rev-vdW-DF2 gives N2H4 on Mo(110) with 8.9 preadsorbed Cl atoms per nm² (surface cell area 1.12 nm²) (remark: the layer rearranges into a higher form than its reference, and a lower one may exist) a net atoms-in-molecules (AIM) charge of the adsorbate of 0.15 e, an adsorption-induced work function change of -0.16 eV and an upper end of the adsorbate's harmonic vibrational spectrum of 3331 cm⁻¹.

rev-vdW-DF2 gives Mo(C6H6)2(NH3) adsorbed on Mo/N-terminated β-Mo2N(001) a net atoms-in-molecules (AIM) charge of the adsorbate of -1.24 e, a ΔWF on adsorption, 1.62 nm² per adsorbate of -0.96 eV and an upper end of the adsorbate's harmonic vibrational spectrum of 3426 cm⁻¹.

rev-vdW-DF2 gives HCO adsorbed on Ru(10-15) precovered with 0.6 cymene per nm² (1.69 nm² cell, cymene: p-cymene) (remark: the search may have missed a lower arrangement of the layer) a net atoms-in-molecules (AIM) charge of the adsorbate of -0.85 e, an adsorption-induced work function change of 0.02 eV and an upper end of the adsorbate's harmonic vibrational spectrum of 1942 cm⁻¹.

r2SCAN+rVV10 gives Ti(0001) with adsorbed HBr and no other surface species or termination layer (non-dissociative adsorption, θ = 0.84 nm⁻²) (remark: the slab's magnetism is unchecked; the slab's magnetism is probably much exaggerated; at best metastable, as a reacted form is lower in r2SCAN+rVV10; some Bader basins are ill defined) a net QTAIM charge of the adsorbate of -0.08 e.

r2SCAN+rVV10 gives TaCl5 adsorbed on chlorinated rutile TiO2(110), with 2.6 terminal Cl and 2.6 bridging Cl per nm² (coverage 0.87 per nm², intact) a net QTAIM charge of the adsorbate of -0.01 e and a ΔE_vac on adsorption of 0.10 eV.

rev-vdW-DF2 predicts that AlH3(N(CH3)3) adsorbed on Al-terminated θ-CuAl2(001) precovered with 1.1 dmap per nm² (1.83 nm² cell, dmap: 1-dimethylamino-2-propoxide) (remark: the surface itself rearranges) has a net atoms-in-molecules (AIM) charge of the adsorbate of -0.87 e, an adsorption-induced work function change of -0.46 eV and an upper end of the adsorbate's harmonic vibrational spectrum of 3031 cm⁻¹.

r2SCAN+rVV10 predicts that atomic O adsorbed on hydroxylated monoclinic ZrO2(-111), with 2.3 terminal OH, 2.3 bridging OH and 2.3 H2O per nm² (coverage of 0.75 × 10¹⁴ cm⁻²) has a net QTAIM charge of the adsorbate of -0.63 e, a ΔE_vac on adsorption of 0.02 eV and an absolute net spin population of the adsorbate from Hirshfeld analysis of 0.00 μ_B.

rev-vdW-DF2 gives a C2H5 surface species on tetragonal MoSi2(110) with Mo and Si in the outermost layer a net atoms-in-molecules (AIM) charge of the adsorbate of -0.63 e, a ΔWF on adsorption, 1.25 nm² per adsorbate of -0.26 eV and an upper end of the adsorbate's harmonic vibrational spectrum of 3008 cm⁻¹.

rev-vdW-DF2 gives atomic Co adsorbed on Si-terminated CoSi2(111) precovered with 2.7 Co per nm² (surface cell area 1.12 nm²) a net atoms-in-molecules (AIM) charge of the adsorbate of -0.31 e, an adsorption-induced work function change of -0.06 eV and an upper end of the adsorbate's harmonic vibrational spectrum of 219 cm⁻¹.

rev-vdW-DF2 predicts that NC(O)O adsorbed on the Cu(111) surface has a net atoms-in-molecules (AIM) charge of the adsorbate of -1.27 e, a ΔWF on adsorption, 0.9 nm² per adsorbate of 1.30 eV and an upper end of the adsorbate's harmonic vibrational spectrum of 1603 cm⁻¹.

r2SCAN+rVV10 gives AlMe2Cl on clean In0.5Ga0.5As(110) (non-dissociative adsorption, θ = 0.69 nm⁻²) (remark: the alloy is an ordered stand-in) a net QTAIM charge of the adsorbate of 0.02 e and a ΔE_vac on adsorption of 0.08 eV.

r2SCAN+rVV10 gives hexafluoroacetylacetone (enol) adsorbed on bare α-MoO3(010) (non-dissociative adsorption, θ = 0.77 nm⁻²) a net QTAIM charge of the adsorbate of 0.00 e and a ΔE_vac on adsorption of -0.07 eV.